{"formula": "BaCN2", "sg": "Immm, No. 71", "xc": "HSE06", "theoretical bandgap energy [eV]": 4.40}
{"formula": "Th3PbC", "sg": "Pm-3m, No. 221", "case": "wavelength: 450, thickness: 10", "xc": "PBEsol", "C*ab": 3, "solar absorptance of a flat surface [%]": 39, "visible light transmittance of a film 10 nm thick [%]": 22, "width of the energy window where the principal components of Re ε differ in sign [eV]": 0.00, "polarised reflectance contrast ΔR at 450 nm [points]": 0}
{"formula": "Li2BiSeBr3", "sg": "R3m, No. 160", "xc": "r2SCAN", "largest principal effective mass of holes [m0]": 5.69, "hole DOS mass [m0]": 6.12, "energy separation between the highest and second-highest valence bands at the VBM k-point [eV]": 0.91, "minimum splitting between the top two valence bands near the VBM [eV]": 0.75, "average in-plane mh* [m0]": 1.89}
{"formula": "Y3Ir2", "sg": "R-3, No. 148", "xc": "r2SCAN, from the Fermi surface", "mean free-carrier plasma frequency ωpl [eV]": 2.06}
{"formula": "Nb4CoBe", "sg": "I422", "xc": "r2SCAN", "average volume per atom [Å³ per atom]": 15.1}
{"formula": "ZrTi", "sg": "P-6m2, No. 187", "xc": "r2SCAN", "maximum magnetic moment on an individual atom [μ_B]": 0.80, "magnetisation μ0M [T]": 0.02, "Fermi-level spin polarization magnitude [%]": 3, "ferromagnetic stabilization energy relative to the lowest competing magnetic order [meV per magnetic atom]": -13}
{"formula": "Na3AlP2", "sg": "Ibam", "xc": "r2SCAN", "density [g/cm^3]": 1.96, "formation energy with respect to competing phases [meV/atom]": -67, "cohesive energy of the solid [eV/atom]": 2.92, "experiment": "density = 1.94 g/cm³ (orthorhombic, calculated from X-ray cell)"}
{"formula": "SrLa4Ti4O15", "sg": "P321, No. 150", "xc": "DD-RSH-CAM with spin-orbit coupling", "theoretical smallest vertical gap relative to the band gap Eg, both from DD-RSH-CAM [eV]": 0.02}
{"formula": "SrIrPb3", "sg": "I4mm, No. 107", "xc": "PBEsol with the coupling to phonons", "linear specific heat coefficient [mJ/(mol K²)]": 5.63}
{"formula": "BaOI", "sg": "R-3m, No. 166", "xc": "r2SCAN", "density [g/cm^3]": 5.16, "formation energy with respect to competing phases [meV/atom]": 128, "cohesive energy of the solid [eV/atom]": 4.17}
{"formula": "Ta2SiCS4", "sg": "P-3m1, No. 164", "xc": "r2SCAN+rVV10, from the optical spectrum", "Drude plasma energy ħω_p [eV]": 3.11}
{"formula": "Ni6GeTe2", "sg": "I4mm, No. 107", "xc": "r2SCAN", "remark": "the magnetic order is undecided", "maximum magnetic moment on an individual atom [μ_B]": 0.15, "magnetisation μ0M [T]": 0.02, "Fermi-level spin polarization magnitude [%]": 6, "ferromagnetic stabilization energy relative to the lowest competing magnetic order [meV per magnetic atom]": 0.0}